| Compound | Symmetry | Case | Method | Remark | Result |
|---|---|---|---|---|---|
| galena (PbS) | Fm-3m | Pd on Pb's site | DD-RSH-CAM | spin-orbit coupling matters here, and is left out; less sure for a partly filled d or f shell; this method missed its lab check | (0/2-) thermodynamic transition level above the valence band edge 0.18 eV; (0/2-) thermodynamic transition level below the conduction band edge 0.41 eV |
| ZnInGaO4 | R3m, No. 160 | Al_{Ga} center, ordered host, 1×10²⁰ defects per cm³ in charge state 0 | PBEsol (partly with r2SCAN force constants) + T-matrix and Boltzmann transport | the same calculation in r2SCAN missed its lab check; the real, disordered material conducts heat much less well | c-axis lattice thermal conductivity κL at room temperature 16.5 W/mK |
| orthorhombic antipolar Hf0.75Zr0.25O2 (space group No. 61, Pbca) containing lanthanum on 6.25% of its cation sites and charge-balancing oxygen vacancies on 1.56% of its O sites | - | σ = 0, single SQS configuration, Hf23Zr7La2O63 | DFT-r2SCAN | not checked against measurements | energy above the polar orthorhombic phase (Pca2_1) -7.1 meV per formula unit |
| α-quartz SiO2(0001) with 9.7 F per nm² and adsorbed ZrCl4 | - | associative (non-dissociative) adsorption at 0.70 nm⁻² | HSE06-D3//r2SCAN+rVV10 | not checked against measurements | adsorption energy, negative when adsorption is favourable -0.51 eV |